First-principles data

| Formula | System | Method | Remark | Wall energy [mJ/m²] |
|---|---|---|---|---|
| 180° DW on (010) in o-ZrO2 (Pca21) | local Pbca wall (tetragonal reversed, polar layers in register), a/b strain +1.5%/0% | HSE06 on r2SCAN+rVV10 geometries | not checked against measurements | 18.5 |